| crystal | system | theory | length of the newly formed Sb-Si bond in the product [angstrom] | length of the newly formed H-Si bond in the product [angstrom] |
|---|---|---|---|---|
| otherwise H-passivated Si(110) surface | reaction SbH3(g) → SbH2* + H* (dissociative adsorption) at two bonded surface atoms (bare Si and bare Si), in-plane supercell area 1.25 nm² | r2SCAN+rVV10 | 2.62 | 1.49 |